Calculated properties

LiGaAsI (R3m), neutral interstitial Ga, simulation box of 28 atoms by DFT-PBE -> largest shift of a host atom 0.402 Å
ordered Sn0.5Ge0.25Si0.25O2 (Cmmm), neutral H interstitial defect, simulation box of 24 atoms by DFT-PBEsol -> largest shift of a host atom 0.306 Å
NbWTe4 (P-6m2), neutral interstitial W, simulation box of 24 atoms by rev-vdW-DF2 -> largest shift of a host atom 1.558 Å
fcc palladium, neutral interstitial Pd, simulation box of 27 atoms by DFT-r2SCAN -> largest shift of a host atom 0.371 Å
Al4SiO8 (C2/m), neutral interstitial Al, simulation box of 26 atoms by DFT-PBEsol -> largest shift of a host atom 1.664 Å
Ba3Sr2Ta2Nb2O15 (P3m1), neutral vacant O site (site 2 of 5), simulation box of 24 atoms by DFT-PBEsol -> largest shift of a host atom 0.168 Å
MgCd5S3Se3 (Pm), neutral interstitial Se, simulation box of 24 atoms by DFT-PBEsol -> largest shift of a host atom 1.348 Å
CaCoAuAl9 (P-6m2), neutral Co interstitial, 24-atom cell by DFT-PBEsol -> largest shift of a host atom 0.715 Å
rock-salt tin antimonide, neutral H interstitial defect, simulation box of 32 atoms by DFT-r2SCAN -> largest shift of a host atom 0.297 Å
Lu4AlNbO10 (Cc), neutral vacant O site (site 4 of 10), simulation box of 32 atoms by DFT-PBE -> largest shift of a host atom 0.229 Å
ordered ZnS0.5Se0.5 (R3m), neutral interstitial S, simulation box of 28 atoms by DFT-PBEsol -> largest shift of a host atom 0.993 Å
beta-Ge3N4 (P63/m), neutral Cu interstitial, 28-atom cell by DFT-PBEsol -> largest shift of a host atom 0.416 Å
Ga2BP3 (Cc), neutral vacant P site (site 3 of 3), simulation box of 36 atoms by DFT (LDA) -> largest shift of a host atom 0.525 Å
B-type scandium sesquioxide (C2/m), neutral interstitial O, simulation box of 30 atoms by DFT-PBE -> largest shift of a host atom 0.702 Å
Ga4NP3 (P-4m2), neutral interstitial P, simulation box of 32 atoms by DFT-r2SCAN -> largest shift of a host atom 0.942 Å
ordered W0.5Mo0.5Se0.5Te1.5 (P3m1), neutral F interstitial defect, simulation box of 24 atoms by rev-vdW-DF2 -> largest shift of a host atom 0.396 Å